Simulation summary

[LDA] Ni5Ir (Amm2): electronic density of states near the Fermi level (within about 0.2 eV) = 1.855 states/eV per atom, spin polarisation in the vicinity of the Fermi level = -54.72 %, highest spin moment of any atom = 0.743 μ_B
[HSE12s] InAg, (100) thin film, ca. 13 Å thick, in the ordered crystal's own setting, outermost In sites occupied by Al (remark: doubtful): electronic density of states near the Fermi level (within about 0.2 eV) = 0.251 states/eV per atom
[HSE06] AlAu8Pd2(100) slab (C2/m), film 6.9 angstroms in thickness: electronic density of states near the Fermi level (within about 0.2 eV) = 0.276 states/eV per atom
[HSE06] FeMnS3(010) slab (P21/m), film 8.1 angstroms in thickness: electronic density of states near the Fermi level (within about 0.2 eV) = 0.113 states/eV per atom, spin polarisation in the vicinity of the Fermi level = 100 %, highest spin moment of any atom = 3.405 μ_B
[HSE06] Mo5Ta(11-20) slab (P-3m1), film 6.7 angstroms in thickness (remark: doubtful): electronic density of states near the Fermi level (within about 0.2 eV) = 0.711 states/eV per atom
[mBEEF] CaCuAs (P-6m2), (11-20) surface, 6.1 Å film: electronic density of states near the Fermi level (within about 0.2 eV) = 0.113 states/eV per atom
[r²SCAN] NiB (Pnma), (010) surface, 8.9 Å film: electronic density of states near the Fermi level (within about 0.2 eV) = 0.356 states/eV per atom
[PBEsol] Cu2Au(001) slab (I41/amd), film 11.5 angstroms in thickness: electronic density of states near the Fermi level (within about 0.2 eV) = 0.266 states/eV per atom
[r²SCAN] In6Pd2Rh(10-10) slab (P-3m1), film 7.8 angstroms in thickness (remark: doubtful): electronic density of states near the Fermi level (within about 0.2 eV) = 0.460 states/eV per atom
[LDA] Y3Zn2Ga, (110) film, about 8 Å thick: electronic density of states near the Fermi level (within about 0.2 eV) = 0.791 states/eV per atom
[r²SCAN] PdLaGeP (P4/nmm): electronic density of states near the Fermi level (within about 0.2 eV) = 0.453 states/eV per atom
[PBEsol] NbW (Amm2), (110) surface, 7.8 Å film: electronic density of states near the Fermi level (within about 0.2 eV) = 0.924 states/eV per atom
[PBEsol] Al3Fe4Si(110) slab (P4/mmm), film 6.0 angstroms in thickness: electronic density of states near the Fermi level (within about 0.2 eV) = 1.187 states/eV per atom, spin polarisation in the vicinity of the Fermi level = -60.44 %, highest spin moment of any atom = 1.798 μ_B
[PBEsol] CuErGe(11-20) slab (P63mc), film 4.2 angstroms in thickness (remark: doubtful): electronic density of states near the Fermi level (within about 0.2 eV) = 2.576 states/eV per atom
[r²SCAN] CuMgSb (P63mc): electronic density of states near the Fermi level (within about 0.2 eV) = 0.084 states/eV per atom
[r²SCAN] HfAgCuIn, (110) film, about 14 Å thick, with Pd for the outermost Ag: electronic density of states near the Fermi level (within about 0.2 eV) = 0.391 states/eV per atom